Simulation summary

| Crystal | Symmetry | Theory | Result |
|---|---|---|---|
| spinel CdSc₂S₄ | - | DFT (r2SCAN) | formation energy from the elements -1.82 eV/atom |
| PtSi3P2 | P1 | HSE06 with spin-orbit coupling | difference between the direct and fundamental band gaps (HSE06+SOC) 0.64 eV; Eg(HSE06) − Eg(HSE06+SOC) 0.02 eV |